Calculated properties

optB88-vdW gives NaMn2InTe4 in I-42m, tetragonal a formation energy from the elements of -0.31 eV per atom.

PET-OMat-S (machine-learned potential) predicts that Mn3Zn2Al in P4/mmm has a formation energy from the elements of -0.08 eV per atom.

r2SCAN predicts that Ga4N in Pm-3m, cubic (remark: doubtful: it includes the strain energy of another functional's geometry) has a formation energy from the elements of 0.49 eV per atom.

LAK predicts that RbHSO4 in P21/c, monoclinic (remark: doubtful: it includes the strain energy of another functional's geometry) has a formation energy from the elements of -1.73 eV per atom. In the lab, it shows a formation enthalpy of -1159 kJ/mol, or -1.716 eV/atom (single crystal, 298 K).

RPBE predicts that beta-Ge3N4 in P63/m (remark: doubtful: it includes the strain energy of another functional's geometry) has a formation energy from the elements of 0.15 eV per atom. In the lab, Ge3N4 (phase not stated) shows a formation enthalpy of -15.1 kcal/mol (298 K).

PBEsol gives LaRh2InBi in I4mm a formation energy from the elements of -0.44 eV per atom.

PBEsol predicts that Pt3Fe2Ni in Pmm2, orthorhombic has a formation energy from the elements of -0.16 eV per atom.

TPSS gives Mg2CdPb in Pmm2 (remark: doubtful: it includes the strain energy of another functional's geometry) a formation energy from the elements of -0.04 eV per atom.